crystal	space group	system	method	remark	result
AuO	I4_1/a	(110) face, 9.6 Å thick layer	PBEsol	doubtful: the gap is so narrow that the bands may be crossed or inverted	calculated smallest direct gap 0.109 eV
SrTaF7	P2_1/m	(010) face, 3.6 Å thick layer	HSE12s	-	calculated smallest direct gap 8.714 eV
zirconium(IV) sulfide (ZrS2)	R-3m	two-dimensional crystal, 2 layers thick	r2SCAN+D3(BJ)-ATM	-	calculated smallest direct gap 2.002 eV
Pb2HfRuO6	I4/m	(100) surface, 5.6 Å film	HSE06	doubtful: the run may have ended in a false, metastable or unconverged electronic or spin state	calculated smallest direct gap 1.997 eV; maximum site-projected spin moment 0.026 Bohr magnetons